Crystal, Case, Functional, Remark, ΔE_rxn (separated reactants → adsorbed products) [eV], "ΔE, separated reactants → separated products [eV]", "Reaction energy including product desorption, relative to the separated reactants, with the surface annealed [eV]", by-product desorption energy [eV]
amorphous HfO₂ with 6.7 OH/nm², "reaction O-H* + MoCp2H2 → O-MoH2(C5H5)* + CpH (MoCp2H2 = bis(cyclopentadienyl)dihydridomolybdenum), 1.19 nm² periodic slab model", rev-vdW-DF2//r2SCAN+rVV10, not checked against measurements; one patch of a glass that a learned potential made, 0.30, 1.47, 0.72, 1.17